Calculated properties

compound	symmetry	case	method	mean outward NN displacement Δr around the defect [angstrom]	largest displacement of a host atom [angstrom]
CdHgTe2	P3m1	neutral Cd-on-Te antisite (next to 1 Cd and 3 Hg), 36-atom cell	DFT-PBEsol	0.033	0.310